formula & case & theory & remark & core-level Zn 2p binding-energy shift (relative to its element's mean in the defect-free film) [eV] \\
\hline
low-density non-crystalline InGaZnO$_4$ (mass density 5.24 g/cm³) & Zn atom (neighbours O at 1.94 and 1.96 Å; H at 1.75 Å; nearest metal Ga at 2.56 Å; 1.34 Å from the defect) at an O vacancy holding one H (charge -1; as H on metal; the missing O was bonded to 1 Ga and 2 Zn; nearest metals Zn at 1.3 Å, Zn at 1.6 Å, Ga at 1.7 Å, In at 3.1 Å and Zn at 3.5 Å) & HSE06 ΔSCF on r2SCAN geometries & not checked against measurements; a learned potential made the glass; metals trap two of the electrons, and in HSE06 such forms are almost never as stable as charge +1; without the cell's charged background, about 0.2 eV higher per unit of positive charge & 0.01 \\